Calculated properties

When the second intermediate on the aqueous pathway in which H2O2 keeps its O-O bond while breaking the Zr-O bond of the Zr(OH)3-OZr(OH)3 cluster representing ZrO2 (3 further explicit waters, etchant at 1 mol/L, a path on which the metal first binds the new group; at this point: with the bond whole and a new group other than water on the metal) is calculated with B3LYP-D4/C-PCM, the interatomic distance r(Zr-O) for the bond to the departing group is 2.176 Å.
We ran B3LYP-D4/C-PCM on the first intermediate in the aqueous cleavage of the Zr-O bond of Zr(OSiH3)2(OH)-OSiH3 (a cluster model of a silicate of Zr) by F⁻ (3 further explicit waters, etchant at 1 mol/L, a path on which the metal first binds the new group; at this point: with the bond whole and a new group other than water on the metal) and found that its interatomic distance r(Zr-O) for the bond to the departing group is 2.025 Å, its Zr–F bond distance (new bond) is 2.039 Å and its angle between the newly formed bond and the leaving-group bond is 95 °.
We ran B3LYP-D4/C-PCM on intermediate no. 3 in the aqueous reaction of the HF2⁻ anion that cleaves the Zr-O bond of Zr(OH)3-OZr(OH)3, a ZrO2 cluster model (2 further explicit waters, etchant at 1 mol/L, a path on which the metal first binds the new group; at this point: with the bond whole and a new group other than water on the metal) and found that its interatomic distance r(Zr-O) for the bond to the departing group is 2.220 Å.
When the first intermediate in Zr–O bond rupture by aqueous HF2⁻ attack on a Zr(OH)F2–OZr(OH)3 cluster representing ZrO2 (3 further explicit waters, etchant at 1 mol/L, a path on which the metal first binds the new group; at this point: with the bond whole and a new group other than water on the metal) is calculated with B3LYP-D4/C-PCM, the interatomic distance r(Zr-O) for the bond to the departing group is 2.145 Å.